PET-OMAD-S+D3(BJ) (machine-learned potential) run on InBNP in #156 finished: heat of formation = 0.36 eV per atom
revTPSS run on CaIn₂Si₂ in #99, under biaxial strain of +2% in the (001) plane (remark: doubtful) finished: electronic DOS in a window of about ±0.2 eV centered on the Fermi energy = 0.176 states/eV per atom
MACE-MPA-0 (machine-learned potential) run on ordered HfGe₀.₅Si₀.₅O₄ in #82, under biaxial strain of -1.5% in the (110) plane finished: strain-induced change in total energy = 5.431 meV atom⁻¹, average in-plane stress (tensile positive) = -5.730 GPa
HSE06@PBE run on Cd₃S₂Se in #156, [0001] axis strained uniaxially by +2% finished: calculated VBM–CBM gap = 1.39 eV